{"formula": "MgZnTe2", "sg": "Pnma", "case": "neutral Zn vacancy, 32-atom cell", "xc": "LDA", "remark": "doubtful: the moment doesn't fit the electron count, so bands are partly filled on this k-mesh", "net spin magnetization integrated over the cell [Bohr magnetons]": 1.096, "maximum local spin moment [Bohr magnetons]": 0.436}